r2SCAN on r2SCAN+rVV10 geometries gives a free-standing (112) slab of tetragonal (P42/nmc) ZrO$_2$ with 8 cation layers (indices for (a, b, c) = (3.6, 3.6, 5.2) Å, 3 H$_2$O(ads) per 37 Å² on each side) (remark: not checked against measurements) a parent-crystal ΔE vs. bulk monoclinic (P21/c) of 79.8 meV per cation.
LDA on r2SCAN+rVV10 geometries gives a free-standing (001) slab of tetragonal (P42/nmc) HfO$_2$ with 8 cation layers (indices for (a, b, c) = (3.6, 3.6, 5.2) Å, 2 H$_2$O(ads) per 25 Å² on each side) (remark: not checked against measurements) a parent-crystal ΔE vs. bulk monoclinic (P21/c) of 114.6 meV per cation.
one-shot HSE06 on r2SCAN+rVV10 orbitals and geometries gives a free-standing (001) slab of tetragonal (P42/nmc) Hf$_{0.5}$Zr$_{0.5}$O$_2$ with 6 cation layers (indices based on a 3.6 × 3.6 × 5.2 Å unit cell, alternating Hf/Zr layers, 2 NH substituted for O per 26 Å² on each side) (remark: not checked against measurements) a parent-crystal ΔE vs. bulk monoclinic (P21/c) of 125.5 meV per cation.